r2SCAN gives Cs2Pb2S3 (space group #166) a formation energy from the elements of -0.9 eV atom⁻¹.
r2SCAN predicts that La2Si2Te (space group #166) has a formation energy from the elements of -1.2 eV atom⁻¹.
r²SCANh predicts that FeVO3 (space group #148) has a formation energy from the elements of -2.3 eV atom⁻¹.
PBE predicts that Rh4Ga (space group #87) has a formation energy from the elements of -0.2 eV atom⁻¹.
r²SCAN+rVV10 gives chalcopyrite CuFeS2 a formation energy from the elements of -0.5 eV atom⁻¹. When it is measured, the formation enthalpy is -186 kJ/mol (chalcopyrite, 298 K).
r2SCAN gives Ho2O3 (space group #12) a formation energy from the elements of -3.9 eV atom⁻¹. Experiment gives Ho2O3 (body-centred cubic, Ia-3) a formation enthalpy of -449.5 kcal/mol (298.15 K).
r2SCAN predicts that ZrAuAl (space group #194) has a formation energy from the elements of -0.7 eV atom⁻¹.
r2SCAN predicts that Rb2Pt3S4 (space group #69) has a formation energy from the elements of -0.9 eV atom⁻¹.